HSE06 on r2SCAN+rVV10 geometries gives the 180° domain wall on (100) in polar orthorhombic (Pca21) Zr0.75Hf0.25O2 (with the tetragonal pattern kept and the polar layers shifted by half a cell, cations ordered with one Hf in each 12-atom cell) (remark: not checked against measurements; the cell's two walls may interact) a barrier for the whole wall to move one step, with oxygen staying in its cation tetrahedron of 3.5 mJ/m².
HSE06 on r2SCAN+rVV10 geometries gives the 180° domain wall on (010) in polar orthorhombic (Pca21) HfO2 (with the tetragonal pattern kept and the polar layers shifted by half a cell) (remark: not checked against measurements) a barrier for the whole wall to move one step, with oxygen staying in its cation tetrahedron of 33.6 mJ/m².